Calculated properties

Within r2SCAN meta-GGA, Ruddlesden–Popper K₂SrTa₂O₇ is found to have a calculated density of 6.16 g/cc, an energy relative to competing phases of -44 meV/atom and a cohesive energy of 6.28 eV/atom.